## bare W(110), dicarbonyl(methylcyclopentadienyl)(nitrosyl)molybdenum adsorbed on a full inhibitor layer of bis(dimethylamino)dimethylsilane (bound by SiMe2(NMe2)2 → SiC4H12N* + C2H6N*; 1.3 per nm²), less one molecule per cell,, 1.48 nm² cell, gas at 10 Pa
transition-state theory on optB88-vdW//r²SCAN+rVV10 results
remark: not checked against measurements; with estimated vibrations
log10 θeq of the intact molecule at 250 °C, neglecting reactions: 0.0

## OH-terminated amorphous HfO2 (6.7 OH nm⁻²), HfCl4 adsorbed on a full inhibitor layer of butanethiol (bound by BuSH + OH* → C4H9S* + H2O; 3.3 per nm²), less one molecule per cell,, 1.19 nm² cell, gas at 10 Pa
transition-state theory on r²SCAN+rVV10 results
remark: not checked against measurements; one patch of a glass that a learned potential made; with estimated vibrations
log10 θeq of the intact molecule at 250 °C, neglecting reactions: 0.0

## OH-terminated amorphous Ta2O5 (4.7 OH nm⁻²), MoO2Br2 adsorbed, 1.27 nm² cell, gas at 10 Pa
transition-state theory on optB88-vdW//r²SCAN+rVV10 results
remark: not checked against measurements; includes a surface proton's move; one patch of a glass that a learned potential made; the slab has a lower form
log10 θeq of the intact molecule at 250 °C, neglecting reactions: -1.2

## bare Cu(111) surface, tetraisopropoxohafnium adsorbed on a full inhibitor layer of acetylacetone (enol) (bound by Hacac → C5H7O2* + ½ H2; 2.7 per nm²), 1.48 nm² cell, gas at 10 Pa
transition-state theory on optB88-vdW//r²SCAN+rVV10 results
remark: not checked against measurements; the inhibitors move aside, over an unknown barrier; with estimated vibrations
log10 θeq of the intact molecule at 250 °C, neglecting reactions: -4.7